Calculated properties

crystal  space group  system  theory  result
tetragonal Ga3SbAs2  I-4m2  -  r2SCAN+rVV10  theoretical Eg^dir 0.51 eV
trigonal Hf2ZrTaFe8  P3m1  (10-13) face  r2SCAN  γ_surf 2.6 J/m2
monoclinic Mn2IrO6  P21/c  -  r2SCAN+U  magnetization M 0.6 μB/atom
tetragonal Ta3N2  I4/mmm  -  r2SCAN  density 15.60 g/cm^3; energy relative to competing phases 147 meV/atom; atomization energy per atom 7.71 eV per atom; electronic density of states at the Fermi level N(EF) 0.45 per eV per atom